According to hybrid DFT (HSE06), V_O defect in the interface region of a-Hf0.5Zr0.5O2 on a-SiO2 (a-Hf0.5Zr0.5O2 side, 5.6 Å from interface 1, site with 3 Zr nearest neighbors) (remark: one site in one model; the glass itself may hold the carrier; this method missed its lab check; includes rebonding) has a vertical level above valence band of amorphous Hf0.5Zr0.5O2 (charge +1 to 0) of 5.31 eV, a relaxation energy after the vertical transition (charge +1 to 0) of 0.95 eV, a vertical level above valence band of amorphous Hf0.5Zr0.5O2 (charge 0 to +1) of 3.37 eV, a relaxation energy after the vertical transition (charge 0 to +1) of 0.99 eV and a mass-weighted displacement ΔQ between the charge states (+1/0) of 15.8 amu^½ Å.